Calculated properties

F-covered bixbyite In2O3(111) with 3.4 F atoms per nm², ligand transfer F* + SnCl4 → Cl* + SnFCl3, which hands Cl to a top In atom (originally bonded to 3 O and 3 F), in-plane supercell area: 1.78 nm2 by r²SCAN+rVV10 → atomic charge of the reacting In atom at the transition state from Bader analysis 1.96 e, atomic charge of the reacting F atom at the transition state from Bader analysis -0.76 e, atomic charge of the reacting Sn atom at the transition state from Bader analysis 2.34 e, atomic charge of the reacting Cl atom at the transition state from Bader analysis -0.59 e
hydrogen-covered InN(0001), reaction GeH4(g) + H* → GeH3* + H2(g) (exchange with a surface group; the molecule's H atom bonds to the surface group's H atom, and the rest of the molecule stays on the surface) at a surface In atom, 0.75 ML H coverage, 1.30 nm² surface cell by r²SCAN+rVV10 → Bader partial charge of the reacting indium atom at the transition state 1.43 e, Bader partial charge of the reacting germanium atom at the transition state 0.91 e